Formula	Symmetry	System	Functional	Result
tetragonal CdIn2O4	I4_1/amd	As-for-Cd substitution, 1 in 4	r2SCAN	a 6.502 Å; cell length c 9.350 Å; ⟨d⟩ from the doped site to its 4 NNs 2.088 Å; relative change in mean atomic volume 1.383 %
orthorhombic Ca2SnO4	Pbam	Ba-for-Ca substitution, 1 in 8	r2SCAN	a 5.829 Å; cell parameter along the b axis 9.882 Å; cell length c 3.290 Å; ⟨d⟩ from the doped site to its 7 NNs 2.624 Å; relative change in mean atomic volume 3.984 %